DFT results

crystal & space group & system & functional & remark & result \\
\hline
Mn4Ce4SiGe3 & I4mm & at 15 GPa & r2SCAN & - & lowest optical phonon at the zone centre (negative if imaginary) 71.67 cm⁻¹ \\
Ga2CuIr2CoTi2 & P-4m2 & - & MGGAC & - & net moment 0.16 μB per atom \\
MgZnPb2As4 & I-4 & - & TM & - & volume 27.5 Å³ per atom \\
AlHf2N & Immm & - & r2SCAN+SOC & - & energy of formation -0.78 eV per atom \\
InHf2S & R3m & on the lattice of Ti2InS & HSE06 & - & density of states within about 0.2 eV of the Fermi level 0.333 states/eV per atom; mean Fermi velocity 5.823 10⁵ m/s \\
A15 Mo3Ge & Pm-3n & - & PBEsol+DMFT & - & largest lasting moment of a d shell in the paramagnet 0.047 μB; largest instantaneous moment of a d shell 1.748 μB; mass enhancement of the quasiparticles 1.100 \\
AlGa3N2As2 & Cm & - & LDA & doubtful: it includes the strain energy of another functional's geometry & energy of formation -0.39 eV per atom \\
V2YGe2 & I4/mmm & - & r2SCAN & - & density of states within about 0.2 eV of the Fermi level 0.355 states/eV per atom \\
Li2Na4PSb & Amm2 & - & HSE12s & - & calculated band gap 1.24 eV \\
Al2BAs3 & I-4m2 & on the lattice of Al2BP3 & LDA & without LO-TO splitting & top optical phonon 656 cm⁻¹ \\
LaPdIn2Si & Imm2 & - & r2SCAN+SOC & - & density of states within about 0.2 eV of the Fermi level 0.246 states/eV per atom \\
Pd9V2Ta & P-3m1 & - & r2SCAN & - & net moment 0.31 μB per atom \\